Computed values

1. the reaction CHCCHC* → 2 CHC* on Ru(0001) precovered with 3.9 O per nm², 1.02 nm² cell: harmonic transition-state theory on optB88-vdW//rev-vdW-DF2 (remark: the same calculation in rev-vdW-DF2 missed its lab check on clean surfaces' barriers; the layer rearranges into a higher form than its reference, and a lower one may exist) log10 of the forward rate constant in s⁻¹ (200 °C) -2.6, log10 of the forward rate constant in s⁻¹ (300 °C) 0.3, log10 of the forward rate constant in s⁻¹ (400 °C) 2.3, log10 of the backward rate constant in s⁻¹ (300 °C, per site at unit coverages) 3.8
2. CH$_{2}$CHO* dissociation to CHCHO* + H* at the (321) surface of molybdenum: harmonic transition-state theory on RPBE//rev-vdW-DF2 log10 of the forward rate constant in s⁻¹ (200 °C) 8.6, log10 of the forward rate constant in s⁻¹ (300 °C) 9.4, log10 of the forward rate constant in s⁻¹ (400 °C) 10.0, log10 of the backward rate constant in s⁻¹ (300 °C, per site at unit coverages) 4.1